First-principles data

With GFN1-xTB (tight binding), we obtain for In2AlP3 in I4/mmm, tetragonal a mean atomic volume of 19 A^3/atom.
With DFT-PBEsol, we obtain for Ba3Te2O9 in R-3m, rhombohedral an enthalpy of formation of -2.0 eV per atom.